First-principles data

Q: What does GFN1-xTB (tight binding) give for Ag1 Au1 Br2 Cu1 I2 (C2, No. 5) ((1+1) SL) (remark: doubtful: it relaxed to a cell whose proportions differ from the given one's by over 8%)?
A: The average volume per atom is 31.9 A^3/atom.

Task: estimate the LDA result for C1 Hf2 (P-3m1, No. 164) (remark: doubtful: it includes the strain energy of another functional's geometry).
Answer: formation energy -0.67 eV atom⁻¹

Task: estimate the SevenNet-0 (machine-learned potential) result for Ti10VCr (P-62m) (1 + 1 superlattice).
Answer: second-order elastic constant C44 21.04 GPa, Poisson's ratio νH in the Hill approximation 0.433, longitudinal sound velocity vl (polycrystalline) 5.373 km s⁻¹, aggregate shear-wave velocity VS 1.848 km s⁻¹ and Debye temperature derived from elastic moduli 245.4 K

Task: estimate the SevenNet-l3i5 (machine-learned potential) result for Zn2VSe2S2 (P-4) (2 + 2 superlattice).
Answer: average volume per atom 23.2 A^3/atom